tetragonal perovskite SrHfO$_3$, Mg substituting for Hf ($\mathrm{Mg_{Hf}}$), 1 in 8 | PBEsol | energy of substitution 7.8 eV
MgLa2Sn9 [P4/mmm], As substituting for Sn (site 3 of 4), 1 in 18 | PBEsol | energy of substitution 0.1 eV
Cr3Si-type Nb$_3$Pt, W substituting for Pt ($\mathrm{W_{Pt}}$), 1 in 8 | HSE06 | energy of substitution 1.0 eV
δ-MoN [P63mc], Li substituting for Mo (site 1 of 2), 1 in 16 | HSE06 (remark: doubtful: a reported test of magnetic order or of stability may not show what is said of it) | energy of substitution -0.4 eV
NaCl-type GaTe, Si substituting for Ga ($\mathrm{Si_{Ga}}$), 1 in 27 | LDA (remark: doubtful: it includes the strain energy of another functional's geometry) | energy of substitution 0.8 eV
intermetallic Zr$_3$Ga$_5$ [Cmcm], Li substituting for Ga ($\mathrm{Li_{Ga}}$) (site 1 of 3), 1 in 20 | r²SCAN | energy of substitution 0.6 eV
MgHgSe$_2$ (magnesium mercury selenide) [P2$_1$/m], Ag substituting for Hg ($\mathrm{Ag_{Hg}}$), 1 in 8 | PBEsol | energy of substitution 0.7 eV
GeSe2 [I-42d], W substituting for Ge, 1 in 10 | MACE-MPA-0 (machine-learned potential) | energy of substitution 0.6 eV
Y$_3$O (yttrium oxide) [R-3c], F substituting for O ($\mathrm{F_{O}}$), 1 in 8 | r²SCAN | energy of substitution 0.8 eV
GaAl$_3$N$_4$ (gallium aluminum nitride) [P2$_1$], In substituting for Ga ($\mathrm{In_{Ga}}$), 1 in 4 | r2SCAN+rVV10 (remark: doubtful: it includes the strain energy of another functional's geometry) | energy of substitution 1.5 eV
In7AlSb8 [P1], Pb substituting for In (site 7 of 7), 1 in 14 | r²SCAN (remark: doubtful) | energy of substitution 0.9 eV
Bi3SbS3Te3 [Cm], I substituting for S (next to 3 Bi), 1 in 9 | rev-vdW-DF2 (remark: doubtful: it includes the strain energy of another functional's geometry) | energy of substitution 0.1 eV
Ti$_2$Mo$_4$Si$_5$ (titanium molybdenum silicide) [C2/c], As substituting for Si ($\mathrm{As_{Si}}$) (next to 6 Mo, 3 Si and 1 Ti), 1 in 20 | HSE06 | energy of substitution 0.9 eV
hexagonal WSi$_2$ [P6$_2$22], Al substituting for W ($\mathrm{Al_{W}}$), 1 in 9 | N12 (remark: doubtful: it includes the strain energy of another functional's geometry) | energy of substitution 2.7 eV
θ-TaN [P-6m2], V substituting for Ta, 1 in 18 | PET-MAD-S 1.6 (machine-learned potential) | energy of substitution -0.2 eV
ScTl$_2$BiS$_4$ (scandium thallium bismuth sulfide) [P2/m], Pb substituting for Bi ($\mathrm{Pb_{Bi}}$), 1 in 4 | r²SCAN | energy of substitution 0.4 eV
SiSe$_2$ [P2$_1$/c], Rh substituting for Si ($\mathrm{Rh_{Si}}$) (site 2 of 2), 1 in 8 | vdW-DF-cx (remark: doubtful: it includes the strain energy of another functional's geometry) | energy of substitution 1.8 eV
SiBi3S6 [Cmc21], Sb substituting for Si, 1 in 4 | r²SCAN | energy of substitution 0.5 eV
RhCr$_3$S$_6$ (rhodium chromium sulfide) [R-3], Zn substituting for Cr ($\mathrm{Zn_{Cr}}$) (site 2 of 2), 1 in 9 | r²SCAN (remark: doubtful: it includes the strain energy of another functional's geometry) | energy of substitution 1.9 eV
Bi3Se4 [R-3m], aluminum at the bismuth position (site 2 of 2), 1 in 12 | r2SCAN+D3(BJ) | energy of substitution -0.4 eV
NbO (niobium oxide) [Pm-3m], Si substituting for Nb ($\mathrm{Si_{Nb}}$), 1 in 12 | r²SCAN (remark: doubtful) | energy of substitution 2.8 eV
La$_8$Ge$_5$Sn [I-4], Si substituting for Ge ($\mathrm{Si_{Ge}}$) (site 1 of 2), 1 in 10 | HSE06 | energy of substitution 0.5 eV
Hf$_5$Ge$_3$ (hafnium germanide) [P6$_3$/mcm], Ni substituting for Ge ($\mathrm{Ni_{Ge}}$), 1 in 12 | PBEsol (remark: doubtful) | energy of substitution 1.4 eV
intermetallic TiRh$_2$Sn [I4/mmm], W substituting for Ti ($\mathrm{W_{Ti}}$), 1 in 8 | optPBE-vdW (remark: doubtful: it includes the strain energy of another functional's geometry) | energy of substitution 2.6 eV
AgCuHgGeS$_4$ [I-4], Cl substituting for S ($\mathrm{Cl_{S}}$), 1 in 16 | r²SCAN | energy of substitution 0.4 eV
HfAsO$_4$F [C2/m], Se substituting for O ($\mathrm{Se_{O}}$) (site 1 of 3), 1 in 16 | HSE06 | energy of substitution 3.3 eV
intermetallic Mg$_2$ZrIr$_3$ [P2/m], Hf substituting for Zr ($\mathrm{Hf_{Zr}}$), 1 in 8 | r²SCAN | energy of substitution -0.3 eV
SrCu$_2$O$_2$ (strontium copper oxide) [I4$_1$/amd], Ag substituting for Cu ($\mathrm{Ag_{Cu}}$), 1 in 12 | PBEsol | energy of substitution 0.6 eV
BaLa$_2$ZnO$_5$ (barium lanthanum zinc oxide) [I4/mcm], Pb substituting for Ba ($\mathrm{Pb_{Ba}}$), 1 in 4 | r²SCAN | energy of substitution 4.2 eV
Mg$_2$ZnO$_3$ (magnesium zinc oxide) [P-3m1], Ag substituting for Zn ($\mathrm{Ag_{Zn}}$), 1 in 4 | PBEsol | energy of substitution 3.7 eV
Mo10Si5P [I422], As substituting for Si (next to 8 Mo and 2 P), 1 in 15 | PBEsol | energy of substitution 1.6 eV
intermetallic IrRhNi$_2$Al$_4$ [P4/mmm], Cu substituting for Ni ($\mathrm{Cu_{Ni}}$), 1 in 8 | HSE06 | energy of substitution 0.9 eV